First-principles data

MoNbS₃Se in P1, no. 1, Sb-on-Se substitution, 1 of 6 replaced / HSE06+D3(BJ) / N(E) within ~0.4 eV of E_F 0.263 states/eV per atom
InPdTi (101̄0) in P6₃/mmc, no. 194, film thickness 16.0 Å / r²SCAN+D3(BJ) / calculated VBM–CBM gap 0.0 eV
GeSi5 in P21/m, (010) surface, 3.9 Å film, hydrogen-capped / mBEEF (remark: doubtful: it includes the strain energy of another functional's geometry) / E_surf with the bulk solid and H₂ molecules as reference states 0.080 J m⁻²
V5Ru2 in C2/m, (100) surface, 9.3 Å film / r2SCAN / average nearest-neighbor distance 2.488 angstrom / slab thickness d between the centres of the outermost atoms 8.376 angstrom / shortest interatomic contact 2.435 angstrom
IrCu2Al4 in Cmmm / LDA (remark: doubtful: it includes the strain energy of another functional's geometry) / formation enthalpy -0.5 eV/atom
AlCo₂Fe in Fm3̄m, no. 225, Ga-on-Co substitution, 1 of 16 replaced / r2SCAN / N(E) within ~0.4 eV of E_F 0.343 states/eV per atom / near-E_F spin polarization 2.86 % / total spin moment m_s of the cell 40.52 μB / highest spin moment of any atom 2.995 μB
AlGa₇N₆P₂ in Cm, no. 8, Si-on-P substitution (next to 1 Al and 3 Ga), 1 of 4 replaced / PET-OMat-S+D3(BJ) (machine-learned potential) / substitution energy 1.9 eV
Al₄AsInP₄ in R3m, no. 160 / PET-OMAD-S+D3(BJ) (machine-learned potential) / bulk modulus K 80 GPa
KLiS in P4/nmm, (100) surface, 8.5 Å film / HSE06 / calculated VBM–CBM gap 3.2 eV
GeHgTe in P3m1, no. 156, Ga-on-Hg substitution, 16.7% Ga doping / r2SCAN / N(E) within ~0.4 eV of E_F 0.309 states/eV per atom
Ir₃Ti₅ in P6₃/mcm, no. 193 / r2SCAN / a-axis lattice constant 7.588 angstrom / c-axis length 5.094 angstrom
Be₂P₂Ra in I4/mmm, no. 139 / r²SCAN+D3(BJ)-ATM / reciprocal of the direction-averaged inverse hole effective mass 0.258 m₀
Mo₃NbSSe₇ in P3m1, no. 156, neutral Mo vacancy (site 2 of 3), supercell of 36 atoms / HSE06 / N(E) within ~0.4 eV of E_F 0.293 states/eV per atom
Co₅Cr in P1, no. 1 / PET-OMat-S (machine-learned potential) / volume per atom 11 Å³ per atom
O₉ReW₂ in Cmmm, no. 65, Nb-on-W substitution, 1 of 4 replaced / PBEsol / substitution energy -1.2 eV
In4GaP4Sb in Imm2, (100) surface, 4.2 Å film / HSE06 / calculated direct band gap 1.167 eV
Pt₇Sc₄Zn in P1, no. 1, close dopant pair / PET-MAD-S 1.6 (machine-learned potential) / E_int of the pair (< 0 for attraction) 0.020 eV
GaMg₈ in I4/mmm, no. 139 / r2SCAN / a-axis lattice constant 9.360 angstrom / c-axis length 4.423 angstrom / mass density 2.264 g/cc / average nearest-neighbor distance 3.049 angstrom / shortest interatomic contact 3.027 angstrom
tetrataenite (FeNi), vanadium-on-Ni substitution, 12.5% V doping / r2SCAN (remark: doubtful) / N(E) within ~0.4 eV of E_F 0.677 states/eV per atom / near-E_F spin polarization -60.10 % / total spin moment m_s of the cell 24.22 μB / highest spin moment of any atom 2.863 μB
IrO2 in P42/mnm, Pd substituting for Ir, 1 in 8 / r²SCAN+SOC / N(E) within ~0.4 eV of E_F 0.480 states/eV per atom
CMn₂ScSi₂Y (010) in Cm, no. 8, film thickness 5.5 Å / HSE06 (remark: doubtful: it includes the strain energy of another functional's geometry) / surface energy per unit area 1.6 J m⁻²
AuCuNi₃Zr in R3m, no. 160 / r2SCAN / formation enthalpy -0.4 eV/atom
Hf₄N₃Zn in P6₃/mmc, no. 194, Cd-on-Zn substitution, 1 of 6 replaced / SevenNet-l3i5 (machine-learned potential) / substitution energy 0.2 eV
MgO₄Se in I4̄, no. 82 / MACE-MPA-0 (machine-learned potential) / bulk modulus K 14 GPa
AsRhTi in F4̄3m, no. 216 / r2SCAN / bulk modulus K 171 GPa
F₆IrLi in R3̄, no. 148 / HSE06 / highest spin moment of any atom 1.391 μB
Mo₃Se₇TeV in Cm, no. 8, As-on-Se substitution (site 3 of 5), 1 of 28 replaced / HSE06+D3(BJ) / substitution energy 1.3 eV
Sc2RuNi in Fm-3m, (110) surface, 6.7 Å film / HSE06 (remark: doubtful: it includes the strain energy of another functional's geometry) / surface energy per unit area 1.9 J m⁻²
BaS₄Ti in C2/c, no. 15 / PBEsol (remark: doubtful) / effective mass of electrons 2.37 m₀
InSbSn₂Te₅ in Cmc2₁, no. 36, freestanding sheet, 1 layer thick / vdW-DF-C09 / CBM depth below vacuum 4.1 eV
CdPSSe₂ in C2/m, no. 12, freestanding sheet, layer count 2 / TM / effective mass of electrons 0.20 m₀
S₂Ta in R3̄m, no. 166, Te-on-S substitution (site 2 of 2), 1 of 16 replaced / HSE06+D3(BJ) / N(E) within ~0.4 eV of E_F 0.358 states/eV per atom